{"formula": "hafnia (HfO2)", "case": "O primary knock-on atom (PKA), monoclinic baddeleyite structure, axes a < b < c, β = 99°, bonded to 3 Hf, 192-atom cell at 0 K, kicked along [0.56 1 0.7], 55° from pointing at a bonded neighbour, on a line that passes 0.8 Å from the O atom 2.7 Å ahead, one trajectory after a recoil of 35.7 eV", "xc": "r2SCAN molecular dynamics", "recoil atom displacement after 2.71 fs [angstrom]": 0.56, "recoil atom displacement after 3.8 fs [angstrom]": 0.78, "recoil atom displacement after 5.48 fs [angstrom]": 1.10, "recoil atom displacement after 8.44 fs [angstrom]": 1.62, "recoil atom displacement after 12.36 fs [angstrom]": 2.25, "recoil atom displacement after 18.39 fs [angstrom]": 2.99}
{"formula": "Si2N2O", "case": "recoiling O atom, sinoite structure, axes c < b < a, bonded to 2 Si, 200-atom cell at 0 K, kicked along [-0.39 1 -0.21], 48° from pointing at a bonded neighbour, on a line that passes 0.6 Å from the N atom 2.6 Å ahead, one trajectory after a recoil of 22.6 eV", "xc": "r2SCAN molecular dynamics", "recoil atom displacement after 312.36 fs [angstrom]": 5.96}
{"formula": "gallium phosphide (GaP)", "sg": "F-43m, #216", "case": "P primary knock-on atom (PKA), bonded to 4 Ga, 144-atom cell at 0 K, kicked about 3° off [110], 33° from pointing at a bonded neighbour, on a line that passes 0.2 Å from the P atom 3.9 Å ahead, one trajectory after a recoil of 15.7 eV", "xc": "r2SCAN molecular dynamics", "recoil atom displacement after 437.97 fs [angstrom]": 2.62, "recoil atom displacement after 650.37 fs [angstrom]": 2.42}
{"formula": "WS2", "case": "recoiling S atom, 2H polytype, bonded to 3 W, 168-atom cell at 0 K, at r2SCAN+rVV10's lattice, kicked about 3° off [11-20], 47° from pointing at a bonded neighbour, on a line that passes 0.2 Å from the S atom 3.2 Å ahead, one trajectory after a recoil of 24.8 eV", "xc": "r2SCAN molecular dynamics", "recoil atom displacement after 3.71 fs [angstrom]": 0.45, "recoil atom displacement after 5.62 fs [angstrom]": 0.67, "recoil atom displacement after 8.64 fs [angstrom]": 1.00, "recoil atom displacement after 11.93 fs [angstrom]": 1.33, "recoil atom displacement after 18.27 fs [angstrom]": 1.85, "recoil atom displacement after 26.46 fs [angstrom]": 2.19}
{"formula": "aluminum arsenide (AlAs)", "sg": "F-43m, #216", "case": "Al primary knock-on atom (PKA), bonded to 4 As, 144-atom cell at 0 K, kicked along [-1 0.15 0.55], 46° from pointing at a bonded neighbour, on a line that passes 1.1 Å from the As atom 4.6 Å ahead, one trajectory after a recoil of 29.7 eV", "xc": "r2SCAN molecular dynamics", "recoil atom displacement after 35.93 fs [angstrom]": 3.28, "recoil atom displacement after 54.4 fs [angstrom]": 2.84, "recoil atom displacement after 81.89 fs [angstrom]": 2.28, "recoil atom displacement after 123.24 fs [angstrom]": 2.27, "recoil atom displacement after 180.58 fs [angstrom]": 3.32, "recoil atom displacement after 271.24 fs [angstrom]": 4.85}